First-principles data

| Formula | Symmetry | Case | Method | Formation enthalpy [eV] |
|---|---|---|---|---|
| Ni2Rh4Sn2B | I4/mmm | neutral Rh vacancy, Rh-rich | r²SCAN | 1.30 |